Calculated properties

Q: What does LDA give for monoclinic MnPd4Zn (010) in #11 (8.3 Å film) (remark: not the ground state; doubtful)?
A: The spin polarisation near the Fermi level is -3.12 %.

Task: estimate the LDA result for zirconium at the titanium position (Zr(Ti)) in O3-NaTiO2 (1 in 7) (remark: doubtful).
Answer: spin polarisation near the Fermi level 1.52 %, net spin moment of the cell 2.889 μB and largest spin moment on one atom 0.404 μB

Experimentally, FeCl2 (rhombohedral, R-3m) has an ordered moment of 4.5 μB (for Fe, neutron diffraction).
Q: What does PBE give for tetragonal FeCl2 in #136 (remark: not the ground state)?
A: The spin polarisation near the Fermi level is -100 % and the largest spin moment on one atom is 3.440 μB.

Task: estimate the WC result for a (110) slab of NiFe (about 10 Å thick, with Al for the outermost Fe) (remark: doubtful).
Answer: spin polarisation near the Fermi level -28.75 %

Task: estimate the r²SCAN result for a neutral phosphorus vacancy (V(P)) in tetragonal LiFeP in #129 (24-atom cell) (remark: doubtful).
Answer: spin polarisation near the Fermi level -1.23 %, net spin moment of the cell 4.579 μB and largest spin moment on one atom 2.297 μB

Q: What does PBEsol give for tetragonal Ni2Cu (100) in #139 (3.7 Å film)?
A: The spin polarisation near the Fermi level is -73.06 % and the largest spin moment on one atom is 0.780 μB.

Q: What does PBEsol give for bcc Fe (110) (5.9 Å film)?
A: The spin polarisation near the Fermi level is -17.18 % and the largest spin moment on one atom is 2.528 μB.

Q: What does PBEsol give for rhombohedral LiFe6Ge4 (0001) in #166 (19.1 Å film) (remark: doubtful)?
A: The spin polarisation near the Fermi level is -56.01 %.

Task: estimate the PBEsol result for a neutral aluminum vacancy (V(Al)) in CuAl2O4 spinel (28-atom cell).
Answer: spin polarisation near the Fermi level -59.52 %

Q: What does WC give for the (100) surface of HfVO4 in P-421m (7.0 Å film) (remark: doubtful: differences from other cells or methods may come from unequal k-meshes, smearings or other settings)?
A: The spin polarisation near the Fermi level is 99.86 %.

Q: What does PBEsol give for copper at the nickel position (Cu(Ni)) in half-Heusler NiMnSb (12.5% Cu) (remark: doubtful: the average over energy may be far from the value at the Fermi level itself, and can even change the other way)?
A: The spin polarisation near the Fermi level is 56.17 %.

Task: estimate the PBEsol result for a (100) slab of Pd2Au3 (about 8 Å thick ({211} on the underlying cubic axes), with Co for the outermost Pd).
Answer: spin polarisation near the Fermi level -66.39 % and largest spin moment on one atom 1.993 μB

Task: estimate the PBEsol result for hexagonal NiCu (11-20) in #187 (7.4 Å film) (remark: doubtful).
Answer: spin polarisation near the Fermi level -57.80 % and largest spin moment on one atom 0.537 μB

Task: estimate the LAK result for cubic LiGd3Ag4 in #229.
Answer: spin polarisation near the Fermi level 24.79 % and largest spin moment on one atom 7.051 μB

Q: What does PBE give for rhombohedral Mn3IrN in #166 (remark: not the ground state)?
A: The spin polarisation near the Fermi level is 23.23 % and the largest spin moment on one atom is 2.578 μB.

Task: estimate the PBEsol result for the (110) surface of RhCo4 in I4/m (4.0 Å film).
Answer: spin polarisation near the Fermi level -59.06 % and largest spin moment on one atom 1.976 μB

Task: estimate the PBEsol result for the (110) surface of MnZn in Pm-3m (8.3 Å film) (remark: doubtful).
Answer: spin polarisation near the Fermi level -59.73 %

Task: estimate the r²SCAN result for tetragonal CoCuAl2 (110) in #123 (10.1 Å film) (remark: doubtful).
Answer: spin polarisation near the Fermi level -12.74 %

Q: What does PBEsol give for rhombohedral CoFe (10-10) in #166 (5.7 Å film)?
A: The spin polarisation near the Fermi level is -65.70 % and the largest spin moment on one atom is 2.800 μB.

Q: What does PBEsol give for the (11-20) surface of RhCo in P-6m2 (7.9 Å film)?
A: The spin polarisation near the Fermi level is -23.50 % and the largest spin moment on one atom is 2.014 μB.

Q: What does PBE give for a neutral vanadium self-interstitial in cubic VNiSi in #216 (24-atom cell)?
A: The spin polarisation near the Fermi level is 41.24 %, the net spin moment of the cell is 5.792 μB and the largest spin moment on one atom is 0.925 μB.

Q: What does PBEsol give for a (0001) slab of Ce2O3 (about 12 Å thick)?
A: The spin polarisation near the Fermi level is 97.06 % and the largest spin moment on one atom is 0.913 μB.

Task: estimate the LDA result for trigonal Hf2ZrTiCl12 in #162 (remark: doubtful: the k-mesh, or the interpolation on it, may be too coarse).
Answer: spin polarisation near the Fermi level 37.86 % and largest spin moment on one atom 0.481 μB

Q: What does PBEsol give for a neutral tin vacancy (V(Sn)) in C1b AuMnSn (24-atom cell) (remark: doubtful)?
A: The spin polarisation near the Fermi level is 8.67 % and the net spin moment of the cell is 32.85 μB.